Calculated properties

Within r2SCAN, a pair made of beryllium in an interstitial position and a substitutional boron impurity at the gallium site (Be$_\text{i}$–B$_\text{Ga}$) in wurtzite GaN (P6$_{3}$mc) (charge +2, atom: B with 3 N at 1.45 to 1.55 Å and 1 Be at 1.89 Å, part of the defect) is found to have a QTAIM atomic charge of B in the ground state of 2.15 e.
The reaction Al-N-H* + Ti(NMe2)4 → Al-N-Ti(NMe2)3* + HNMe2 (next cycle's ligand exchange; following N-H* + AlMe3 → N-AlMe2* + CH4 and then N-AlMe2* + NH3 → N-AlMe(NH2)* + CH4 and then N-AlMe(NH2)* + NH3 → N-Al(NH2)2* + CH4; the grafted Al is bonded to one N and two NH2 of the surface) on β-Si3N4(0001) with 6.0 NH2 and 6.0 NH per nm² (1.50 nm² cell) was studied in transition-state theory on r²SCAN+rVV10 (remark: this method missed its lab check on barriers), where its decadic logarithm of the unimolecular rate constant (s⁻¹) for reaction of the adsorbed complex at 100 °C equals 4.5, its decadic logarithm of the unimolecular rate constant (s⁻¹) for reaction of the adsorbed complex at 200 °C equals 6.1, its decadic logarithm of the unimolecular rate constant (s⁻¹) for reaction of the adsorbed complex at 300 °C equals 7.1 and its decadic logarithm of the unimolecular rate constant (s⁻¹) for reaction of the adsorbed complex at 400 °C equals 7.8.
Within r²SCAN+rVV10, rock-salt Zn$_{0.67}$Mg$_{0.33}$O with 4.17% Si substitution and 4.17% compensating cation vacancies (both per cation site) (stress-free, one quasi-random Zn28Mg16Si2O48 cell) (remark: the same calculation in HSE06 missed its lab check) is found to have a theoretical band gap (counting any defect levels) of 2.51 eV.
the reaction HfHCp(NH)Cl* → HfH(NH)Cl* + (Cp)* on Hf/N-terminated HfN(100) was studied in rev-vdW-DF2 (remark: this method puts whole depositions too far uphill), where its energy of reaction with all species adsorbed separately equals 0.45 eV.
interstitial H near the Ge(001)/Al$_{2}$O$_{3}$ interface (6.8 Å into the Ge from interface 2, the lower (001) face of Ge against Al2O3, bonded to 2 Ge at charge +1, bonded to 1 Ge at charge -1) was studied in HSE06 (remark: one site in one model; a metastable level; not converged with the cell's size; this method missed its lab check), where its E − E$_{v}$ of Ge for the vertical +1 → 0 transition equals 0.50 eV, its E$_{rel}$ (q: +1 → 0, after the vertical transition) equals 0.07 eV, its E − E$_{v}$ of Ge for the vertical 0 → +1 transition equals 0.36 eV, its E$_{rel}$ (q: 0 → +1, after the vertical transition) equals 0.07 eV and its mass-weighted displacement ΔQ between charge states +1 and 0 equals 1.6 amu^½ Å.
Within PBEsol, carbon migration along a Σ5 [001](310) symmetric tilt grain boundary of bcc-W (remark: the same calculation in r2SCAN missed its lab check) is found to have a ΔE$_{seg}$ (reference: most stable solute site in bulk W, negative = segregation favored) of -2.89 eV.
The band of the skeletal bend at CH bonded to two C and O (mixed with the skeletal bend at Al bonded to C and three O; rock of CH3 bonded to C; one mode per cell) at the reacting site after the step O-SiMe3* + AlMe2(OiPr) → O-AlMe(OiPr)* + SiMe4 (earlier: SiMe3(NMe2) binds at O-H and loses NMe2 as HNMe2) on α-cristobalite SiO2(101) with 4.9 single silanols per nm² (1.6 nm² cell) was studied in r²SCAN+rVV10 (remark: not checked against measurements; the product may have lower forms), where its I$_{IR}$ per cell (E ⊥ surface) equals 7.4 km/mol.
Within r²SCAN on r²SCAN+rVV10 geometries, a Cl atom (in Cl3Ti; bonded to Ti) of the adsorbed product of the step TiCl4 → TiCl3* + Cl* on pristine AlN(10$\bar{1}$0) (coverage 1.08 per nm²) (remark: the product may have lower forms) is found to have a Q$_{Bader}$ of Cl (ground state) of -0.57 e, a Bader charge on core-ionised Cl, counting the hole's positive charge of 0.09 e and an adsorbate's uptake of Bader electrons in response to core ionisation (overstates the charge transfer) of 0.36.